DFT results

PBEsol run on ZrHfCAs (P3m1, No. 156) finished: formation energy from the elements = -0.87 eV per atom